Q: What does DFT-r2SCAN give for Y3LuCo4 (Cm) (at 5 GPa)?
A: The first-shell Co bond distance (max.) is 2.202 Å and the volumetric change is -5.660 %.